DFT results

vapor-phase conversion of ScBr3 and Ga(CH3)3 into Sc(CH3)Br2 and Ga(CH3)2Br by exchange of ligands
functional: collision-limit rate theory on ωB97M-V//ωB97X-D3(BJ)
remark: not checked against measurements; no saddle was found, and the real rate may be far lower
log₁₀ of the upper-bound fraction of reactive collisions at 100 °C (infinite-pressure limit): -6.1
log₁₀ of the upper-bound fraction of reactive collisions at 200 °C (infinite-pressure limit): -4.5
log₁₀ of the upper-bound fraction of reactive collisions at 300 °C (infinite-pressure limit): -3.5
log₁₀ of the upper-bound fraction of reactive collisions at 400 °C (infinite-pressure limit): -2.7